Calculated properties

According to HSE06 on r2SCAN+rVV10 geometries, orthorhombic ZrO2 (Pbcn, nonpolar) doped with 6.25 cation% La and 3.12 anion% Cl (stress-free, one quasi-random Zr30La2O62Cl2 cell) (remark: not checked against measurements) has a highest occupied energy level vs. that of the polar Pca2_1 polymorph, aligned on the anions of -0.09 eV and a ΔEC relative to the polar Pca21 phase (aligned at the anions) of 0.22 eV.
At the r2SCAN+rVV10 level, the etch step (*Ge)SiBr3 + HBr(g) → *GeH + SiBr4(g) (HBr breaking the last Si-Ge back bond) on Ge(111):H (1 H per top Ge) (1.25 nm² cell) shows a final-state length of the newly formed Ge–H bond of 1.54 Å.